Task: estimate the HSE06 result for N_O near the SiO2/Si3N4 interface (1.4 Å from interface 2 in a-SiO2, coordinated by 2 Si) (remark: one site in one model; this method missed its lab check).
Answer: defect level (0/-1) above E_V of a-SiO2 3.57 eV and E_c − E(0/-1), amorphous SiO2 3.90 eV